Computed values

Within r²SCAN+D4, AgSbO2 in C2/c is found to have a static k value of 16.
Within DFT-PBEsol, Na2HgSnSe4 in I-4 (remark: doubtful) is found to have a static k value of 12.